Computed values

[r²SCAN] IrAl3 (space group Cmcm), (001) surface, 16.9 Å film: DOS within ~0.2 eV of E_F = 0.263 states/eV per atom
[rev-vdW-DF2] Rh1 Sn2 (space group I4/mcm), Ir(Rh), site fraction 1/8: DOS within ~0.4 eV of E_F = 0.384 states/eV per atom
[MS-PBEl] Ba2 Bi1 O6 Sn1 (space group Fm-3m), Fe(Bi), site fraction 1/4: DOS within ~0.4 eV of E_F = 0.079 states/eV per atom, spin polarisation in the vicinity of the Fermi level = -9.38 %, total magnetic moment per cell = 4.798 Bohr magnetons, largest on-site spin moment = 4.051 Bohr magnetons
[HSE] Nb5 W4 (space group I4/mmm): calculated energy gap = 0.0 eV
[GGA-PBEsol] N2 Nb1 Y1 (space group Pnma), (1 0 0) surface, t_film = 5.6 Å: surface energy γ = 2.7 J/m2
[GGA-PBEsol] Al1 Mo1 Rh2 (space group P4/mmm): DOS within ~0.4 eV of E_F = 0.453 states/eV per atom
[HSE] CuZrF6 (space group C2/m), (100) surface, 8.6 Å film: magnetization M = 0.1 μB per atom
[HSE] Ga1 K1 Se2 (space group C2/c), (0 0 1) surface, t_film = 16.1 Å: calculated smallest direct gap = 3.436 eV
[r2SCAN+D3(BJ)] HfZr3Se4Te4 (space group Cm), Sb substituting for Te (site 4 of 4), 25% Sb: DOS within ~0.4 eV of E_F = 0.287 states/eV per atom
[HSE] K1 Li6 O6 Ta1 (space group R-3m), neutral V(Ta), 56 atoms per supercell, pure elements as reference (remark: doubtful: it includes the strain energy of another functional's geometry): formation energy E_f = 18.4 eV
[TM] Co1 Si1 Ta1 (space group F-43m), Zr(Ta), site fraction 1/8: ΔE_sub = 0.3 eV
[LDA] CdSbO2Cl (space group P21/m), (010) surface, 10.0 Å film: calculated smallest direct gap = 2.495 eV
[HISS] Rh1 Ru1, thin film exposing the (10-11) face, thickness ≈ 9 Å, indexed as {20-21} in the underlying hexagonal cell, Pt substituted for the outermost Rh: DOS within ~0.2 eV of E_F = 0.782 states/eV per atom
[GGA-PBEsol] Ba1 In1 Zn1 (space group C2/m), (0 1 0) surface, t_film = 7.5 Å: ⟨d_NN⟩ = 2.919 Å, separation of the film's two opposite outermost atomic planes = 5.491 Å, shortest interatomic distance = 2.533 Å
[SevenNet-0 (machine-learned potential)] chalcopyrite AgInTe₂, Sc(In), site fraction 1/8: ΔE_sub = -1.5 eV
[r²SCAN] Ba1 Hg1 S4 Sn1 (space group Ama2), K(Ba), site fraction 1/4: a-axis lattice constant = 10.98 Å, unit-cell parameter b = 10.88 Å, cell length c = 6.689 Å, mean dopant-site bond length (CN = 8) = 3.323 Å, relative change in volume per atom = -0.242 %